DFT results

We ran a learned potential, quasi-harmonic to first order, on a structure that the potential relaxed and DFT didn't on Li3Zr2Ir4Te12 (P2/m, #10) and found that its average linear thermal expansion coefficient at 300 K (machine-learning potential) is 16.0 ×10⁻⁶ K⁻¹, its mean linear thermal expansion coefficient from 300 to 1000 K predicted by a machine-learning potential is 16.7 ×10⁻⁶ K⁻¹, its Grüneisen γ (300 K, ML potential) is 1.20 and its thermal pressure coefficient at 300 K from a machine-learning potential is 1.96 MPa/K.